DFT results

formula, space group, case, functional, result
orthorhombic SrTlMn2F7, "Imma, orthorhombic", -, PBE+U, maximum atom-resolved spin moment 4.680 μ_B
MnTiO4, Cmmm, +2.4% biaxial strain in the (100) plane, LDA, maximum atom-resolved spin moment 2.511 μ_B; total energy per atom referenced to zero strain 19.49 meV per atom; mean in-plane stress σ∥ (positive = tensile) 13.48 GPa